DFT results

## Ca2Mg2CuP3 in P63/mmc, neutral Ca vacancy, 48-atom cell, from the pure elements
DFT (r2SCAN) results
formation energy E_f: 4.7 eV

## Ti₅Ga₂C₃ (titanium gallium carbide) in R3̄m, no. 166, neutral Ti vacancy (site 1 of 3), 40-atom cell
DFT (PBEsol) results
density of electronic states g(E) within roughly 0.4 eV on either side of the Fermi level: 0.392 states/eV per atom

## HfZrSn in P-62m, (10-10) surface, 20.0 Å film
hybrid DFT (HSE06) results
density of electronic states g(E) within roughly 0.2 eV on either side of the Fermi level: 0.477 states/eV per atom

## SrMgZn₂F₈ (strontium magnesium zinc fluoride) in Cmmm, no. 65, (100) face, 10.1 Å film
HISS results
electron affinity (EA): 3.6 eV

## SbP in P1̄, no. 2, atomically thin sheet, 4 layers
DFT (r2SCAN) results
remark: doubtful
work function Φ: 4.5 eV

## Ti-Pd compound Ti₅Pd in Cmmm, no. 65, (100) face, 8.7 Å film
r²SCAN+SOC results
density of electronic states g(E) within roughly 0.2 eV on either side of the Fermi level: 1.399 states/eV per atom

## In₄PAs₃ (010) surface in Cm, no. 8, 4.3 Å film
hybrid DFT (HSE06) results
electron affinity (EA): 3.3 eV

## Sc4SnC2Se in P-6m2
hybrid DFT (HSE06) results
theoretical band gap Eg: 0.0 eV

## NaPdTl2F6 in I4/mmm, Ge substituting for Tl, 1 in 6
DFT (r2SCAN) results
substitution energy: -0.6 eV

## MgZnSSe (101̄0) surface in P6₃mc, no. 186, 6.9 Å film
DFT (r2SCAN) results
ionization potential: 6.3 eV

## La-Au-Cu compound La₂AuCu, slab model of the (110) surface, about 8 Å thick (on the ordered crystal's own axes), with Hg for the outermost Au
mBEEF results
work function Φ: 3.1 eV

## LiO₂ (lithium oxide) in Pa3̄, no. 205, (001) face, 9.6 Å film
rev-vdW-DF2 results
ionization potential: 5.0 eV

## ZnGeSe in P3m1, no. 156
vdW-DF3-opt2 results
volume: 20 A^3/atom

## VWPt6 in P-6m2, Zn substituting for Pt (site 2 of 2), 1 in 18
DFT (r2SCAN) results
a-axis length: 5.497 Å
c-axis length: 4.579 Å
average of the 12 shortest interatomic distances from the doping site: 2.765 Å
per-atom volume change ΔV/V0: 0.235 %

## Na₃Ba₃AsSb₂ in P6̄2m, no. 189
DFT (r2SCAN) results
mh* (harmonic average over directions): 0.305 m_0

## ScAlTiO₅ (scandium aluminum titanium oxide) in Cmc2₁, no. 36, F incorporated on the O sublattice (site 4 of 5), 1 in 30
r²SCAN+rVV10 results
substitution energy: 0.1 eV